Calculated properties

Within ωB97M-V/SMD//B3LYP-D4, the first transition state in the aqueous cleavage of the Si-O bond of Si(CH2NH2)(OH)2-OSiH3 (a cluster model of a low-k film or a silane's monolayer) by HF (3 further explicit waters, etchant at 1 mol/L, associative path; at this point: Si-F forms) is found to have a Wiberg bond order (WBO) of the silicon–oxygen bond to the leaving group of 0.66, an IAO charge on the central Si atom of 1.82 e, a net atomic charge of the leaving O from IAO population analysis of -1.03 e and a Wiberg bond index of the forming Si–F bond of 0.19. Within LDA, polar orthorhombic (Pca21) ZrO2 with Al on 6.25% of the cation sites and compensating vacancies on 1.56% of the O sites (stress-free, one quasi-random Zr30Al2O63 cell) (remark: not checked against measurements) is found to have a lattice constant a of 5.190 Å, a b-axis length of 5.000 Å and a cell parameter c of 5.020 Å.